Calculated properties

| Formula | Symmetry | System | Method | Remark | Result | measured |
|---|---|---|---|---|---|---|
| monoclinic Cs2HfS3 | P2_1/m, no. 11 | - | GGA-PBEsol | - | electron effective mass m* 0.71 m_e | - |
| cubic LuNiP | F-43m, no. 216 | neutral Cu interstitial (Cu_i), 24-atom host supercell, chemical potentials taken from the elemental phases | GGA-PBEsol | - | formation enthalpy 1.82 eV | - |
| orthorhombic TiTa2Co9 | Cmmm, no. 65 | - | AM05 | - | atomic volume 11.3 Å³ per atom | - |
| rhombohedral ordered Ge0.2Si0.8C | R3m, no. 160 | - | GGA-PBEsol | - | atomic volume 10.7 Å³ per atom | - |
| CuAs2 | Pnnm | - | GGA-PBE | - | electronic density of states near the Fermi level (within about 0.2 eV) 0.432 states/eV per atom | - |
| trigonal ordered Sn0.375Si0.125Ge0.5 | P3m1, no. 156 | - | r²SCAN+rVV10 | - | electronic density of states near the Fermi level (within about 0.4 eV) 0.064 states/eV per atom | - |
| cubic gallium(III) phosphide (110) | - | slab thickness = 9.6 Å | GGA-PBEsol | - | electron affinity χ 4.46 eV | electron affinity = 3.45 eV (single crystal, (110) face, cleaved surface, approximate preliminary value, photoemission) |
| Bi2Pd | I4/mmm | under -1.2% of biaxial strain in the (001) plane | rev-vdW-DF2 | - | electronic density of states near the Fermi level (within about 0.4 eV) 0.390 states/eV per atom | - |
| monoclinic Pb4O2SeTe | P2/m, no. 10 | - | GGA-PBE | - | calculated band gap E_g 0.00 eV | - |
| trigonal ordered Sn0.25Si0.25Ge0.5 (11-20) | P3m1, no. 156 | H-passivated thin film, t = 6.2 Å | WC | - | electron affinity χ 3.02 eV | - |
| monoclinic ordered Sb2Se0.25S2.75 | Pm, no. 6 | - | HSE06@PBE | - | calculated band gap E_g 1.62 eV | - |
| rhombohedral ordered Sn0.5Si0.5C (11-20) | R3m, no. 160 | slab thickness = 5.0 Å | PET-OMat-S (machine-learned potential) | - | E_surf 1.76 J/m² | - |
| monoclinic MgCd2ZnTe4 (010) | Cm, no. 8 | slab thickness = 6.9 Å | GGA-PBE | - | electron affinity χ 3.67 eV | - |
| monoclinic ordered Sn0.5Si0.5O2 | P2, no. 3 | - | r²SCAN+rVV10 | doubtful | reciprocal of the direction-averaged inverse hole effective mass 4.680 m_e | - |
| tetragonal Ru2Cu3Al5 | P4/mmm, no. 123 | substitutional Sn impurity at the Al site (Sn_Al) (next to 6 Al and 8 Ru), substituted fraction x = 1/20 | DFT-LDA | doubtful | electronic density of states near the Fermi level (within about 0.4 eV) 0.309 states/eV per atom | - |
| ferroelectric LN (11-20) | R3c, no. 161 | slab thickness = 7.7 Å | GGA-PBEsol | - | electron affinity χ 4.53 eV | LiNbO3 (R3c): electron affinity = 1.5 eV |
| In5Sn | R32 | neutral In vacancy (next to 10 In and 2 Sn), under +2% of biaxial strain in the (0001) plane, 24-atom cell | optB88-vdW | - | electronic density of states near the Fermi level (within about 0.4 eV) 0.506 states/eV per atom | - |
| w-boron nitride (11-20) | P6_3mc, no. 186 | slab thickness = 3.8 Å | DFT-LDA | - | electron affinity χ 4.39 eV | BN (cubic, F-43m): electron affinity = -0.3 eV |
| antimony mononitride | - | 2D sheet | GGA-PBEsol | - | electron affinity χ 3.20 eV | - |
| trigonal Sc2VN3 | P-3m1, no. 164 | - | RPBE | - | electronic density of states near the Fermi level (within about 0.2 eV) 0.271 states/eV per atom | - |
| trigonal ordered Sn0.25Ge0.75 | P3m1, no. 156 | substitutional P impurity at the Sn site (P_Sn), x_P = 25% | r2SCAN meta-GGA | - | unit-cell edge length a 4.112 Å; cell parameter along the c axis 6.799 Å; doped-site bond distance d_avg, averaged over the 4 nearest neighbours 2.449 Å; ΔV_atom/V_atom -3.471 % | - |
| tetragonal LiScCoH5 | P4/nmm, no. 129 | substitutional Hf impurity at the Sc site (Hf_Sc), substituted fraction x = 1/4 | PBE0 | - | calculated largest eigenvalue gap in the neighborhood of the Fermi level 0.742 eV; calculated occupied-unoccupied gap 0.000 eV | - |
| MgIn | P4/mmm | (110) surface, 18.3 Å film | DFT-LDA | doubtful: it includes the strain energy of another functional's geometry | E_surf 0.70 J/m² | - |
| rhombohedral CaGeSi (11-20) | R3m, no. 160 | slab thickness = 9.8 Å | GGA-PBE | doubtful: the gap is so narrow that the bands may be crossed or inverted | calculated direct band gap 0.304 eV | - |
| HfZrC2 | R-3m | (10-10) surface, 5.7 Å film | GGA-PBE | - | electronic density of states near the Fermi level (within about 0.2 eV) 0.645 states/eV per atom | - |
| tetragonal CsAgO | I4/mmm, no. 139 | - | GGA-PBEsol | - | Hill-averaged shear modulus G_H 8.97 GPa; modulus of elasticity (Hill average) 23.99 GPa; elastic constant C11 40.63 GPa; elastic constant C12 17.17 GPa; elastic constant C13 14.74 GPa; elastic constant C33 46.20 GPa | - |
| tetragonal Ti4CN3 | P4/mmm, no. 123 | neutral Ti monovacancy (V_Ti) (next to 4 C and 2 N), 32 atoms per supercell | GGA-PBE | - | electronic density of states near the Fermi level (within about 0.4 eV) 0.308 states/eV per atom | - |
| rhombohedral scandium orthoaluminate | R3c, no. 161 | - | MACE-MPA-0 (machine-learned potential) | - | elastic constant C44 101.5 GPa; isotropic Poisson ratio (VRH) 0.260; speed of sound (longitudinal, polycrystalline) 8.927 km s⁻¹; isotropic aggregate V_S 5.086 km s⁻¹; θ_D from elastic constants 780.6 K | ScAlO3 (perovskite, Pnma): longitudinal speed of sound = 10.08 km/s (isotropic aggregate), transverse speed of sound = 5.72 km/s (isotropic aggregate value) |
| Ti2CN | R-3m | neutral C-on-N antisite, under +1.5% of biaxial strain in the (0001) plane ({111} on the underlying cubic axes), 28-atom cell | DFT-LDA | - | average outward displacement of the defect's nearest neighbors -0.001 Å; max. displacement of host atoms 0.008 Å | - |
| C15 TaCo2 | Fd-3m | - | DFT-LDA | - | electronic density of states near the Fermi level (within about 0.4 eV) 1.472 states/eV per atom; maximum site-projected spin moment 0.001 μ_B | - |
| rhombohedral SbI3 | R-3 | sheet, 3 layers | PBE+D3(BJ) | - | mean nearest-neighbour distance 3.023 Å; out-of-plane distance between the outermost atoms 17.27 Å; mean interlayer distance 6.851 Å | - |
| wurtzite magnesium telluride | - | - | DFT-LDA | doubtful: it includes the strain energy of another functional's geometry | heat of formation -0.81 eV atom⁻¹ | formation enthalpy = -208 kJ/mol (wurtzite (B4), 298 K) |